When a surface Pt atom (bonded to 9 Pt, and to Cl of the adsorbate; level with the adsorbate-free surface's top heavy atom; one of 3 alike) beside reacted HCl (split into Cl (on Pt) and H (on Pt)) on uncovered (111) face of platinum (θ = 0.94 nm⁻²) is calculated with PBEsol ΔSCF on r²SCAN+rVV10 geometries (remark: other products may be lower), the BE(Pt 4f7/2) relative to the Fermi edge with single-line experimental calibration is 70.95 eV and the platinum 4f7/2 core-electron binding energy shift (ΔCEBE) from the same level in the substrate is -0.11 eV.